When HfTaTeSSe2 [C2/m] (-0.8% isotropic strain within the (010) plane) is calculated with r²SCAN+D3(BJ), the unit-cell edge length a is 12.47 Å, the lattice parameter b is 7.232 Å, the lattice constant c is 8.838 Å, the ρ_calc is 7.745 g/cm³, the mean nearest-neighbour distance is 2.594 Å and the min. Te–1NN distance is 2.797 Å.